Calculated properties

formula; case; functional; remark; result
gaseous RuI2(CO); name: carbonyldiiodoruthenium; binary-encounter-Bethe (BEB) theory on G0W0 levels//ωB97X-D3(BJ); not checked against measurements; "electron collisional ionisation rate coefficient in a Maxwellian plasma with kT_e = 2 eV 1e-15 m³/s; electron collisional ionisation rate coefficient in a Maxwellian plasma with kT_e = 3 eV 7.2e-15 m³/s; electron collisional ionisation rate coefficient in a Maxwellian plasma with kT_e = 5 eV 3.9e-14 m³/s; electron collisional ionisation rate coefficient in a Maxwellian plasma with kT_e = 10 eV 1.7e-13 m³/s"
amorphous Ga-Zn oxide (Ga:Zn = 5:1); "O atom (neighbours Ga at 1.84 Å (which has 4 O), Ga at 1.85 Å (4 O), Ga at 1.92 Å (5 O); 2.44 Å from the defect) at interstitial H (charge 0; as unbonded H; nearest metals Zn at 2.4 Å, Ga at 2.6 Å, Ga at 2.7 Å, Ga at 2.7 Å and Ga at 2.8 Å)"; HSE06 on r2SCAN geometries; "a learned potential made the glass; this form is never the stable one in HSE06"; "¹⁷O isotropic hyperfine coupling constant -27.8 MHz; smallest-magnitude principal value of the ¹⁷O hyperfine tensor -22.1 MHz; oxygen-17 principal hyperfine parameter A of intermediate magnitude -22.2 MHz; largest-magnitude principal value of the ¹⁷O hyperfine tensor -39.2 MHz"